First-principles data

TiPtS2Se2 (No. 164) (at p = 1.5 GPa) was studied in r²SCAN+D3(BJ), where its change in volume equals -3.914 %. Within DFT-HSE06, Co2Al3 (I4/mmm) is found to have a lowest optical phonon at the zone centre (negative if imaginary) of 169.5 cm⁻¹.